Computed values

We ran the study of doping limits (r²SCAN, against HSE06's band edges) on Ge1 O3 Sr1 (space group P-1) and found that its E$_{CBM}$ − E$_{pin}$ for n-type doping is 0.28 eV.

When Co1 Fe4 (130) (space group I4/m) is calculated with r2SCAN, the work function φ is 3.89 eV.

When LiAs (space group P21/c) is calculated with r²SCAN+rVV10, the calculated band-gap energy is 0.68 eV.

We ran r2SCAN on Ca5 Ir19 P12 (space group P-62m) and found that its formation energy is -0.80 eV per atom.

When Sb1 Sc2 Y1 (space group Cmcm) is calculated with r²SCAN+rVV10, the modulus of elasticity in shear is 45 GPa and the Young's modulus is 111 GPa.

When Ba1 Cu1 Ga3 (space group Cmcm) is calculated with r²SCAN+rVV10, the formation energy is -0.40 eV per atom.

We ran r2SCAN on Sc2InN (space group Cmcm) (remark: the magnetic order is undecided) and found that its maximum magnetic moment on an individual atom is 0.11 Bohr magnetons, its volume magnetization μ$_{0M}$ is 0.09 T and its abs(P(E$_F$)) is 10 %.

We ran r2SCAN on Au1 La1 Pd2 (space group P4/mmm) and found that its ρ is 11.65 g/cc, its energy above the convex hull of competing phases is 77 meV per atom, its cohesion energy is 4.62 eV per atom and its density of states at the Fermi level is 0.23 per eV per atom.